{"compound": "TiCo6Sn6", "space_group": "P6/mmm", "method": "r2SCAN meta-GGA", "ΔEf [eV/atom]": 0.04}
{"compound": "PuAgSr2O6", "space_group": "C2/m, monoclinic", "method": "r2SCAN meta-GGA", "ΔEf [eV/atom]": -2.48}
{"compound": "ZnCu3Pd12", "space_group": "P4/mmm, tetragonal", "method": "r2SCAN meta-GGA", "ΔEf [eV/atom]": -0.13}
{"compound": "AuSe2", "space_group": "P2_1/m, monoclinic", "method": "r2SCAN meta-GGA", "ΔEf [eV/atom]": -0.06}
{"compound": "La2YCo2", "space_group": "C2/c", "method": "r2SCAN meta-GGA", "ΔEf [eV/atom]": 0.04}
{"compound": "Nb3ULi2N6", "space_group": "C2/m, monoclinic", "method": "r2SCAN meta-GGA", "ΔEf [eV/atom]": -1.34}
{"compound": "CuRh14Mn", "space_group": "P4/mmm, tetragonal", "method": "r2SCAN meta-GGA", "ΔEf [eV/atom]": -0.03}
{"compound": "Ru5Ta3", "space_group": "Cmmm, orthorhombic", "method": "r2SCAN meta-GGA", "ΔEf [eV/atom]": -0.36}
{"compound": "PdIr3Ca2Ge4", "space_group": "P-4m2, tetragonal", "method": "r2SCAN meta-GGA", "ΔEf [eV/atom]": -0.68}
{"compound": "GaCuZrSc", "space_group": "F-43m, cubic", "method": "r2SCAN meta-GGA", "ΔEf [eV/atom]": -0.41}
{"compound": "KNa2Mg2H7", "space_group": "I4/mmm", "method": "r2SCAN+rVV10", "ΔEf [eV/atom]": -0.32}
{"compound": "Ba3SrB24", "space_group": "P4/mmm", "method": "r2SCAN meta-GGA", "ΔEf [eV/atom]": -0.51}
{"compound": "TaCuTe3", "space_group": "Pnma, orthorhombic", "method": "r2SCAN+rVV10", "ΔEf [eV/atom]": -0.32}
{"compound": "PaNiSrS3", "space_group": "Cmcm, orthorhombic", "method": "r2SCAN meta-GGA", "ΔEf [eV/atom]": -1.77}
{"compound": "AlIn5Rh6", "space_group": "Cmmm, orthorhombic", "method": "r2SCAN meta-GGA", "ΔEf [eV/atom]": -0.59}
{"compound": "V2NbSi6", "space_group": "C222, orthorhombic", "method": "r2SCAN meta-GGA", "ΔEf [eV/atom]": -0.46}
{"compound": "Ag5GeTe6", "space_group": "C2/m, monoclinic", "method": "r2SCAN+rVV10", "ΔEf [eV/atom]": -0.03}
{"compound": "Os3Sr2B5", "space_group": "C2, monoclinic", "method": "r2SCAN meta-GGA", "ΔEf [eV/atom]": -0.38}
{"compound": "Ca3Fe2(SeO3)6", "space_group": "R-3c", "method": "r2SCAN+U", "ΔEf [eV/atom]": -1.70}
{"compound": "Ga4NiMgO8", "space_group": "R3m, rhombohedral", "method": "r2SCAN+U", "ΔEf [eV/atom]": -2.18}
{"compound": "Sn2PdSr", "space_group": "Cmcm, orthorhombic", "method": "r2SCAN meta-GGA", "ΔEf [eV/atom]": -0.72}
{"compound": "Rb4MgPu3O12", "space_group": "Im-3m", "method": "r2SCAN meta-GGA", "ΔEf [eV/atom]": -2.54}
{"compound": "Ni6Ge5", "space_group": "C2/m, monoclinic", "method": "r2SCAN meta-GGA", "ΔEf [eV/atom]": -0.20}
{"compound": "La9Al3O2", "space_group": "P-3m1", "method": "r2SCAN meta-GGA", "ΔEf [eV/atom]": -1.04}